DFT results

Q: What does DFT-r2SCAN give for molybdenum phosphide (Pnma)?
A: The nearest neighbours (Mo–P) is 2.46 Å.

Q: What does DFT-r2SCAN give for silver copper iridium oxide (AgCuIrO₄) (Imma)?
A: The nearest neighbours (Cu–O) is 1.95 Å, the nearest neighbours (Ir–O) is 1.98 Å and the nearest neighbours (Ag–O) is 2.23 Å.

Task: estimate the r²SCAN+U result for V2O(PO4)2 (Pnma).
Answer: nearest neighbours (P–O) 1.49 Å and nearest neighbours (V–O) 1.85 Å

Task: estimate the DFT-r2SCAN result for YMgGaGe2 (P3m1).
Answer: nearest neighbours (Mg–Ge) 2.60 Å, nearest neighbours (Ga–Ge) 2.62 Å and nearest neighbours (Y–Ge) 2.95 Å

Task: estimate the DFT-r2SCAN result for platinum indium germanide (Pt₅InGe) (P4/mmm).
Answer: nearest neighbours (Pt–Ge) 2.52 Å and nearest neighbours (Pt–In) 2.82 Å

Task: estimate the DFT-r2SCAN result for the Y-Zn-Al compound Y₅Zn₂Al (I4/mcm).
Answer: nearest neighbours (Zn–Zn) 2.88 Å, nearest neighbours (Y–Zn) 3.02 Å and nearest neighbours (Y–Al) 3.28 Å

Q: What does DFT-r2SCAN give for Pt₄La₂As₃P (P4̄m2)?
A: The nearest neighbours (Pt–As) is 2.47 Å, the nearest neighbours (Pt–P) is 2.47 Å and the nearest neighbours (La–As) is 3.28 Å.

Task: estimate the DFT-r2SCAN result for the Ca-Ag compound Ca₅Ag (Pnma).
Answer: nearest neighbours (Ca–Ag) 3.03 Å

Q: What does DFT-r2SCAN give for the Mn-Pd-Au compound MnPd₃Au₂ (Cmmm)?
A: The nearest neighbours (Pd–Au) is 2.76 Å and the nearest neighbours (Mn–Pd) is 2.77 Å.

Q: What does r²SCAN+rVV10 give for calcium gold antimonide (Ca₂AuSb) (Fm3̄m)?
A: The nearest neighbours (Ca–Au) is 3.22 Å and the nearest neighbours (Ca–Sb) is 3.22 Å.

Task: estimate the DFT-r2SCAN result for eta-Ni₂Nb₄C.
Answer: nearest neighbours (Nb–C) 2.17 Å and nearest neighbours (Nb–Ni) 2.50 Å

Q: What does DFT-r2SCAN give for the Y-Au-Ga compound YAu₄Ga (P2/m)?
A: The nearest neighbours (Au–Ga) is 2.61 Å and the nearest neighbours (Y–Au) is 2.99 Å.

Task: estimate the r²SCAN+rVV10 result for Na3Y2AcTe6 (C2/m).
Answer: nearest neighbours (Y–Te) 3.10 Å, nearest neighbours (Na–Te) 3.13 Å and nearest neighbours (Ac–Te) 3.28 Å

Task: estimate the r²SCAN+U result for strontium iron fluoride (SrFeF₄) (C2/c).
Answer: nearest neighbours (Fe–F) 2.00 Å and nearest neighbours (Sr–F) 2.43 Å

Q: What does DFT-r2SCAN give for Ag5Ga (C2/m)?
A: The nearest neighbours (Ag–Ag) is 2.84 Å and the nearest neighbours (Ag–Ga) is 2.88 Å.

Task: estimate the DFT-r2SCAN result for thallium iron sulfide (TlFeS₂) (C2/m).
Answer: nearest neighbours (Fe–S) 2.22 Å and nearest neighbours (Tl–S) 3.11 Å

Task: estimate the DFT-r2SCAN result for manganese rhodium iridium sulfide (MnRh₂IrS₈) (P2/m).
Answer: nearest neighbours (Mn–S) 2.25 Å, nearest neighbours (Ir–S) 2.34 Å and nearest neighbours (Rh–S) 2.35 Å

Task: estimate the r²SCAN+U result for V4O5F7 (P1).
Answer: nearest neighbours (V–O) 1.60 Å and nearest neighbours (V–F) 1.90 Å

Q: What does r²SCAN+rVV10 give for TlAuPaTe3 (P21/m)?
A: The nearest neighbours (Au–Te) is 2.78 Å, the nearest neighbours (Pa–Te) is 3.01 Å and the nearest neighbours (Tl–Te) is 3.41 Å.

Task: estimate the DFT-r2SCAN result for the Ca-Mg-In compound Ca₃Mg₂In₄ (C2/m).
Answer: nearest neighbours (Mg–In) 2.90 Å and nearest neighbours (Ca–In) 3.23 Å

Q: What does DFT-r2SCAN give for Ca(OH)Br (P63mc)?
A: The nearest neighbours (O–H) is 0.97 Å, the nearest neighbours (Ca–O) is 2.35 Å and the nearest neighbours (H–Br) is 2.79 Å.

Q: What does r²SCAN+rVV10 give for cesium zinc vanadium sulfide (Cs₂ZnVS₄) (Fddd)?
A: The nearest neighbours (V–S) is 2.22 Å, the nearest neighbours (Zn–S) is 2.33 Å and the nearest neighbours (Cs–S) is 3.55 Å.

Task: estimate the DFT-r2SCAN result for CuCe₃GeS₇ (P6₃).
Answer: nearest neighbours (Ge–S) 2.19 Å, nearest neighbours (Cu–S) 2.24 Å and nearest neighbours (Ce–S) 2.85 Å

Q: What does r²SCAN+rVV10 give for Hg₂SiF₅ (Cm)?
A: The nearest neighbours (Si–F) is 1.61 Å and the nearest neighbours (Hg–Hg) is 2.66 Å.